With harmonic transition-state theory on optB88-vdW//rev-vdW-DF2, we obtain for the reaction Ir(CH2CHCHCH2)(Cp)* → Ir(CH2CHCCH2)(Cp)* + H* on Ir(111) precovered with 5.6 CO per nm² (1.61 nm² cell) (remark: the same calculation in rev-vdW-DF2 missed its lab check on clean surfaces' barriers; the barrier may be too low, as DFT didn't follow the whole path; any barrier to entering the layer is left out; the saddle is mainly another motion than the bond's breaking; may be too fast, as any rise to the separated fragments isn't counted) a decadic logarithm of the reactive sticking coefficient at 300 °C in the absence of blocking by the layer of 0.0. With harmonic transition-state theory on rev-vdW-DF2, we obtain for the reaction Ru(tmm)(CO)3* → Ru(CH2C(CH)CH2)(CO)3* + H* on Ru(10-15) precovered with 8.9 CO per nm² (1.69 nm² cell, tmm: trimethylenemethane) (remark: this method missed its lab check on clean surfaces' barriers; may be too fast, as any rise to the separated fragments isn't counted) a decadic logarithm of the reactive sticking coefficient at 300 °C in the absence of blocking by the layer of 0.0.